Crystal, Symmetry, Case, Functional, Remark, Specific surface energy [J/m²]
Tl₂PtCl₅Br, #107, "(100) slab, 10.4 Å film", r²SCAN+rVV10, -, 0.23
Cs₂PdH₄, #136, "(100) slab, 6.1 Å film", BEEF-vdW, doubtful: it includes the strain energy of another functional's geometry, 0.20
Ca₃WN₃, #176, "(0001) slab, 7.5 Å film", N12, doubtful: it includes the strain energy of another functional's geometry, 0.59
CrNi4, I4/m, "(001) surface, 6.9 Å film", MEAM (force field), -, 1.92
Sr₄Sb₂O, #107, "(100) slab, 7.4 Å film", r2SCAN, -, 0.85
CdHg2Zn2Te5, I-4m2, "(100) surface, 4.5 Å film", PET-OMAD-S (machine-learned potential), -, 0.20
Pt₆NiZn₂, #69, "(001) slab, 11.7 Å film", PBEsol, -, 2.06
FeCuAl, #129, "(100) slab, 5.8 Å film", PET-OMat-S (machine-learned potential), -, 2.00
Sc6N5, C2/m, "(110) surface, 13.6 Å film", r2SCAN, -, 2.22
MgLaCuGa2, I-4m2, "(100) surface, 6.4 Å film", SG4, doubtful: it includes the strain energy of another functional's geometry, 1.29
Hf₆GeAs₂, #189, "(101̄0) slab, 18.7 Å film", r2SCAN, -, 1.69
Mn2FePtNi2, P4mm, "(110) surface, 3.8 Å film", PBEsol, -, 2.21